{"formula": "4H-carborundum", "case": "Na-on-Si substitution (Na_Si), polytype 4H, quasicubic silicon site, charge-neutral with 3 unpaired electrons, 1×10^20 defects per cm³, RTA solution at 300 K", "xc": "PBEsol (partly with r²SCAN force constants) + T-matrix and Boltzmann transport", "remark": "the same calculation in r2SCAN missed its lab check; leaves out scattering by the defect's spin or reorientation; the change in the bonds probably reaches beyond the atoms calculated; from a small supercell, whose images affect the defect strongly", "frequency below which phonons carry 50% of the heat [THz]": 2.6, "phonon mean free path at 50% cumulative thermal conductivity [nm]": 1400}